Simulation summary

PBEsol predicts that Ni substituting for Ge in Bi2Ge3O9 (P63/m) (1 in 6) has a total spin magnetic moment of the cell of 4 μ_B and a largest single-site spin moment (m_max) of 1.904 μ_B.
HSE06 predicts that ScIrGa (P-62m) has a D(E) averaged from about 0.2 eV below to about 0.2 eV above E_F of 0.502 states/eV per atom.
HISS predicts that the (110) surface of Al2SiTe (I-42d) (6.3 Å film) (remark: doubtful: it includes the strain energy of another functional's geometry) has a specific surface energy of 0.81 J/m2.
LDA gives TiCo2 (Pnma) (remark: doubtful: it includes the strain energy of another functional's geometry) a heat of formation of -0.38 eV atom⁻¹.
PET-OMAD-S (machine-learned potential) predicts that the (001) surface of TaV2Si6 (C222) (6.4 Å film) has a specific surface energy of 2.18 J/m2.
HSE06 predicts that the (101) surface of Sr2Sb2Te (I4/mmm) (16.6 Å film) has a calculated min. direct gap of 0.235 eV.
vdW-DF3-opt2 predicts that a Hf atom occupying a Cu lattice site (Hf_Cu) in Ba2CuO3 (Immm, orthorhombic) (1 in 5) (remark: doubtful: it includes the strain energy of another functional's geometry) has a substitution energy of -4.67 eV.
GAM predicts that LiBaGaP2 (C2/m, monoclinic) (remark: doubtful: it includes the strain energy of another functional's geometry) has a heat of formation of -0.50 eV atom⁻¹.